DFT results

HSE06 predicts that the point defect Pd_Cu in delafossite CuLaO2 [R-3m, No. 166] (1/8 substitution) (remark: doubtful: it includes the strain energy of another functional's geometry) has a substitution energy E_sub of 1.39 eV.

optB88-vdW predicts that the point defect Li_Pb (site 2 of 2) in CdPb3Te4 [Cmmm, No. 65] (1/12 substitution) (remark: doubtful: it includes the strain energy of another functional's geometry) has a substitution energy E_sub of -0.20 eV.

LDA predicts that the point defect Se_Br in CaHSBr [P63mc, No. 186] (1/18 substitution) (remark: doubtful: it includes the strain energy of another functional's geometry) has a substitution energy E_sub of 3.13 eV.

PBEsol predicts that the point defect Cd_Ga in GaPtMg2O6 [R3, No. 146] (1/4 substitution) has a substitution energy E_sub of 3.37 eV.

SevenNet-l3i5 (machine-learned potential) predicts that Cr substituting for Y in AlB2-type YB2 [P6/mmm] (1 in 8) has a substitution energy E_sub of 1.40 eV.

mBEEF predicts that the point defect Ag_Cu in Al3Cu2NiZr3 [P31m, No. 157] (1/6 substitution) (remark: doubtful: it includes the strain energy of another functional's geometry) has a substitution energy E_sub of 0.56 eV.

HSE06 predicts that Y substituting for La in LaRhP [I41md] (1 in 10) has a substitution energy E_sub of 0.03 eV.

r2SCAN predicts that the point defect Zn_Au in AuKRbP [P21/m, No. 11] (1/8 substitution) (remark: doubtful) has a substitution energy E_sub of 1.19 eV.

MACE-MPA-0 (machine-learned potential) predicts that the point defect B_Sn in 4H-tin disulfide (1/8 substitution) (remark: doubtful: it includes the strain energy of another functional's geometry) has a substitution energy E_sub of 2.53 eV.

PBEsol gives the point defect Ge_Cr in PbCr2Tl2O8 [R-3m, No. 166] (1/4 substitution) a substitution energy E_sub of 4.50 eV.

PET-OMat-S (machine-learned potential) predicts that the point defect Hf_Mg in wurtzite-stannite Cu2MgSiS4 (1/4 substitution) has a substitution energy E_sub of 2.04 eV.

AM05 predicts that the point defect Hg_Cu in stannite copper cadmium tin sulfide (1/8 substitution) (remark: doubtful: it includes the strain energy of another functional's geometry) has a substitution energy E_sub of 1.06 eV.

vdW-DF2 gives the point defect Pb_Cu in Zr2CuLaN4 [P21/m, No. 11] (1/4 substitution) (remark: doubtful: it includes the strain energy of another functional's geometry) a substitution energy E_sub of 3.18 eV.

PBEsol+D3(BJ) gives the point defect Zn_Li in lithium hexafluoroantimonate (LiSbF6) [R-3, No. 148] (1/4 substitution) (remark: doubtful: it includes the strain energy of another functional's geometry) a substitution energy E_sub of 3.58 eV.

r2SCAN predicts that C substituting for N (next to 5 Ta) in Ta5MoN6 [P31m] (1 in 18) has a substitution energy E_sub of 0.97 eV.

PBEsol gives the point defect N_C in GeSiCSn [I212121, No. 24] (1/8 substitution) a substitution energy E_sub of -0.88 eV.